According to r²SCAN+U, cubic CuF$_3$ [Fd$\bar{3}$m, no. 227] has a net magnetic moment μ of 0.00 Bohr magnetons per atom. According to r2SCAN, tetragonal Rh$_3$Al [I4/mmm, no. 139] has a net magnetic moment μ of 0.00 Bohr magnetons per atom.